Simulation summary

Mg$_2$NiPd (P4/mmm, tetragonal)
functional: r2SCAN meta-GGA
volume: 14.8 Å³ per atom

Ta$_3$V$_8$Al (R3m, rhombohedral)
functional: r2SCAN meta-GGA
interband ε2 (3 eV): 21
interband ε2 (5 eV): 13